Within r2SCAN meta-GGA, Ru at the Σ7 (321)[-111] symmetric tilt grain boundary in fcc Cu (substituting on the most open Cu site, one solute atom per 0.96 nm²) (remark: this method missed its lab check) is found to have an impurity segregation energy with respect to the substitutional position in bulk Cu (negative = attractive) of -0.15 eV.